DFT results

| formula | system | method | remark | desorption energy of the gaseous product [eV] |
|---|---|---|---|---|
| GaN (10-10) surface, otherwise clean | reaction Al(CH3)2* + H* → AlCH3* + CH4(g) (elimination from an adsorbed fragment; the group's CH3 leaves with the other site's H) at two bonded surface atoms (Ga-H and N-Al(CH3)2), 1.32 nm² supercell | RPBE//r2SCAN+rVV10 | not checked against measurements; the surface rearranged as it relaxed | -0.15 |